Simulation summary

We ran r²SCAN on the (101̄) surface of cobalt aluminum boride Co₃Al₂B₂ (space group P2/m, No. 10) and found that its work function is 4.36 eV.
When intermetallic Mn₃Ga₂Al (100) (space group Cmmm, No. 65) is calculated with r²SCAN, the work function is 4.47 eV.